Within HISS, O_C near the 4H-SiC(11$\bar{2}$0)/SiO$_{2}$ interface (2.5 Å deep in the 4H-SiC, measured from interface 1) (remark: one site in one model; the same calculation in HSE06 missed its lab check) is found to have a defect level (+2/+1) above E$_{V}$ of 4H-SiC of 0.05 eV and a defect level (+1/0) above E$_{V}$ of 4H-SiC of 1.74 eV.

a (111)-cut slab of r-phase (R3) HfO$_{2}$ with 5 cationic layers and vacuum on both sides ((hkl) referred to 5.1 × 5.1 × 5.1 Å, 1 HF adsorbed on either face per 44 Å² cell, faces denoted by the polarization sense as cut) was studied in r2SCAN+rVV10 (remark: not checked against measurements; the film left that phase as it relaxed, and what it became depends on the search), where its slab energy in excess of the bulk crystal and free HF at 0 K, divided by the total area of both surfaces equals 0.411 J/m2 and its formation energy relative to monoclinic P21/c bulk and gas-phase HF at 0 K equals 302.0 meV per cation.

Cu diffusion by exchange with a vacancy in purple plague (Fm$\bar{3}$m, cubic) (occupying the Al lattice site, associated with a missing Al atom) was studied in optB86b-vdW on r2SCAN geometries (remark: the same calculation in r2SCAN missed its lab check; an upper bound), where its extrinsic diffusion activation energy (fixed vacancy concentration) equals 0.88 eV.

The Ti–Li complex (Ti$_\text{Al}$–Li$_\text{Al}$) in aluminum nitride (charge -2, spin 1/2, about Cs symmetry, nucleus: Al with 4 N at 1.86 to 1.92 Å, 3.26 Å from the atom with the most spin, mean of 2 alike) was studied in DFT-HSE06, where its e²qQ/h of ²⁷Al equals -3.87 MHz, its quadrupolar asymmetry parameter η$_{Q}$ equals 0.73, its Voronoi atomic spin population ρ equals 0.005 electrons, its PAW-sphere s spin population of the atom equals 0.001 electrons, its p-orbital spin population in the atom's PAW sphere equals 0.002 electrons and its d contribution to the site's PAW-sphere spin magnetisation equals 0.001 electrons.

Within HSE06-D3(BJ) on r2SCAN+rVV10 geometries, an antiparallel bilayer of CdI2-type ZnCl2 midway between AbC AcB and AbC BaC stacking (stacking notation starts at the bottom, capitals mark anions) (remark: not checked against measurements; sensitive to the layer spacing, which this method didn't relax) is found to have a relative energy ΔE (reference: AbC AcB stacking) of 9.90 meV per unit cell.

An O atom (bonded to 1 In and 2 Ga at 1.83 to 2.12 Å) (the higher in coupling of 2 such) in amorphous indium-gallium oxide (1:5 In:Ga) (defect-free quenched configuration #7) was studied in LAK on r2SCAN geometries (remark: such values missed their lab check; a learned potential made the glass), where its ¹⁷O quadrupole coupling constant (C_Q) equals 4.99 MHz.

Within DFT-HSE06, Al on Zr's site next to Hf on Zr's site in monoclinic ZrO2 (P21/c) (charge 0, spin 1/2, about C1 symmetry, nucleus: Al with 6 O at 1.85 to 2.11 Å, part of the defect, 2.11 Å from the atom with the most spin) (remark: a lower, rearranged state exists; the isotropic part lacks core polarization) is found to have an isotropic component of the aluminum-27 hyperfine interaction of -14.9 MHz and a b(²⁷Al) = (A$_{∥}$ − A$_{iso}$)/2 of 0.86 MHz.

An ordered monolayer of the thiol C6HF5S (R-SH → RS* + ½ H2, R = pentafluorophenyl) on adsorbate-free Ta(110) surface (4.35 molecules/nm², 2 per cell) was studied in optB88-vdW on rev-vdW-DF2 geometries (remark: this kind of calculation missed its lab check; such changes were mostly too negative; noisy by about 0.05 eV), where its work function change upon coating equals -0.16 eV.

Within rev-vdW-DF2 on r2SCAN+rVV10 geometries, the reaction Si-O + NH3 → Si-NH2 + H-O of one molecule with one Si-O bond in boron-doped amorphous silica (4 B per 15 Si, Si$_{30}$B$_{8}$O$_{72}$ supercell) (lowest identified by screening such bonds) (remark: the same calculation in r2SCAN+rVV10 missed its lab check on reaction energies; the glass is a bond-switching model) is found to have an energy of reaction from the separated gas molecule and glass, negative when energetically favored of -0.20 eV.

the reaction MoH2Cp2* + O* → MoH2(Cp)* + cyclo[CH(O)CHCHCHCH]* on Mo(110) precovered with 11.4 O per nm² (1.75 nm² cell) was studied in optB88-vdW//rev-vdW-DF2 (remark: the same calculation in rev-vdW-DF2 missed its lab check on clean surfaces' barriers; an adsorbate's ring lies on the surface, and has nearly left its metal; the layer rearranges into a lower form than its reference; the layer has a lower arrangement that the search missed; the barrier may be far too high, as the path may not begin at the reactant's lowest pose; the barrier may be too low, as DFT didn't follow the whole path; DFT didn't follow the whole path), where its activation energy relative to the separately adsorbed reactants equals 1.92 eV.

Within G0W0@ωB97X-D3(BJ)//ωB97X-D3(BJ), gaseous GeCl2(thf) (name: dichloro(tetrahydrofuran)germanium) is found to have a binding energy of occupied level 1, counted from the highest, with levels of like energy grouped of 9.3 eV, a binding energy of occupied level 2, counted from the highest, with levels of like energy grouped of 10.6 eV, a binding energy of occupied level 3, counted from the highest, with levels of like energy grouped of 10.9 eV, a binding energy of occupied level 4, counted from the highest, with levels of like energy grouped of 11.1 eV, a binding energy of occupied level 5, counted from the highest, with levels of like energy grouped of 11.5 eV and a binding energy of occupied level 6, counted from the highest, with levels of like energy grouped of 11.7 eV.

An O atom (bonded to 2 In and 2 Zn; 3.25 Å from the defect) at interstitial H (charge -1; as a hydroxyl; nearest metals Ga at 2.3 Å, Zn at 2.4 Å, In at 2.7 Å, Zn at 2.8 Å and In at 2.9 Å) in amorphous In-Ga-Zn oxide (In:Ga:Zn = 5:1:3) was studied in LAK on r2SCAN geometries (remark: such values missed their lab check; a learned potential made the glass; it may ionize in a larger cell; metals trap two of the electrons, and in HSE06 such forms are almost never as stable as charge +1; includes a lasting rearrangement of the glass), where its ¹⁷O quadrupole coupling constant (C_Q) equals -2.59 MHz.